Computed values

We ran r2SCAN+rVV10//rev-vdW-DF2 on the NO(a) → N(a) + O(a) dissociation step on the Al/Ru-terminated RuAl(110) facet (remark: not checked against measurements; the slab's lower magnetic state isn't used) and found that its reaction energy for separately adsorbed reactants and products is -2.52 eV. When the RhCl(CO)* fragmentation step giving RhCl* + CO* on an Rh(100) slab is calculated with RPBE//rev-vdW-DF2 (remark: this method puts whole depositions too far uphill), the reaction energy for separately adsorbed reactants and products is -0.09 eV. When the step H2O* + I* → HI* + OH* on Ni2Al3(10-11) with Al termination is calculated with optB88-vdW//rev-vdW-DF2 (remark: not checked against measurements), the reaction energy for separately adsorbed reactants and products is 0.63 eV. We ran r2SCAN+rVV10//rev-vdW-DF2 on the reaction Zr(CH3O)* + H* → Zr* + CH3OH* on Al-terminated D023-ZrAl3(110) (remark: this method puts whole depositions too far uphill) and found that its reaction energy for separately adsorbed reactants and products is 1.78 eV. When the reaction of adsorbed cyclo[C(CH)CCCHCH(O)] with adsorbed O to adsorbed cyclo[C(CH)CCCCH(O)] and OH on Ir(100) is calculated with r2SCAN+rVV10//rev-vdW-DF2 (remark: not checked against measurements), the reaction energy for separately adsorbed reactants and products is 0.27 eV. When the reaction CHC* → CH* + C* on Al/Cu-terminated η2-CuAl(001) (axes b < c < a) is calculated with r2SCAN+rVV10//rev-vdW-DF2 (remark: not checked against measurements), the reaction energy for separately adsorbed reactants and products is 0.22 eV. When the reaction CH3CH2OH* → CH2CH2OH* + H* on Mo(110) precovered with 8.9 Cl per nm² (1.12 nm² cell) is calculated with r2SCAN+rVV10//rev-vdW-DF2 (remark: not checked against measurements; the layer rearranges into a higher form than its reference, and a lower one may exist), the reaction energy for separately adsorbed reactants and products is 0.93 eV. We ran RPBE//r2SCAN+rVV10 on the reaction SiH2CH3* + H* → SiH2* + CH4(g) (elimination from an adsorbed fragment; the group's CH3 leaves with the other site's H) at two neighbouring rebonded atoms at a step's foot (Si-SiH2CH3 and Si-H) on otherwise H-terminated Si(001)-(2×1) with rebonded SB steps (surface cell area 4.73 nm²) (remark: not checked against measurements; other bonds change too; the path's product lies well above the lowest) and found that its ΔE_rxn (separated products) is 1.17 eV, its ΔE_rxn (adsorbed products, before desorption) is 1.27 eV and its E_des of the gaseous product is -0.10 eV. When the etch step (*P)2(*PH)InCl → the surface without it + InCl(g) (InCl leaving; once the site has reacted with 1 HCl) on clean InP(110) (surface unit cell of 1.47 nm²) is calculated with HSE06-D3(BJ)//r2SCAN+rVV10 (remark: not checked against measurements), the reaction energy including product desorption is 3.22 eV. We ran rev-vdW-DF2 on the reaction Al(C2H5)(hfac)* → Al(hfac)* + C2H5* on Al/Cu-terminated θ-CuAl2(101) (hfac: hexafluoroacetylacetonate) (remark: this method puts whole depositions too far uphill) and found that its reaction energy for separately adsorbed reactants and products is 0.54 eV. We ran optB88-vdW//rev-vdW-DF2 on the reaction Hf(CH3)(Cp)* → Hf(CH3)* + (Cp)* on Hf/N-terminated HfN(100) (remark: this method puts whole depositions too far uphill) and found that its reaction energy for separately adsorbed reactants and products is 1.14 eV. We ran rev-vdW-DF2 on the surface reaction CHCHCH_ads → C2H2_ads + CH_ads on NiAl(100), Al termination (remark: not checked against measurements) and found that its reaction energy for separately adsorbed reactants and products is 0.31 eV. We ran HSE06-D3(BJ)//r2SCAN+rVV10 on the etch step *Al + *OH + HF(g) + HF(g) → *Al-F + HF(g) + H2O(g) (HF turning OH into H2O, with a second HF as the proton's relay) on hydroxylated (0001) face of α-phase Al2O3 carrying 15.3 × 10¹⁴ bridging OH/cm² (surface unit cell of 1.37 nm²) (remark: not checked against measurements; a surface atom is also pulled from its site) and found that its net reaction energy including product desorption, relative to the separated reactants is 1.77 eV and its reaction energy before product desorption, relative to the separated reactants is -0.31 eV.